amorphous InGaZnO4, nearest metal to an H on metal at an O vacancy holding one H (charge +1); HSE06 on r2SCAN geometries (remark: such values missed their lab check; a learned potential made the glass; some sites include a lasting rearrangement of the glass); average absolute value of e²qQ/h (C_Q) for ⁷¹Ga at 22 such sites occupied by gallium: 14.9 MHz; absolute ⁷¹Ga C_Q (lowest of 22 sites where that metal is Ga): 5.6 MHz; largest absolute ⁷¹Ga NQCC (C_Q) across 22 sites where that atom is Ga: 22.1 MHz; ⁷¹Ga NMR C_Q magnitude spread (1σ, 22 sites where that atom is Ga): 4.8 MHz; size of the quadrupole coupling C_Q of ⁷¹Ga (mean over the 15 sites where it's bonded to 3 O and 1 H): 13.3 MHz; size of the quadrupole coupling C_Q of ⁷¹Ga (mean over the 7 sites where it's bonded to 4 O and 1 H): 18.3 MHz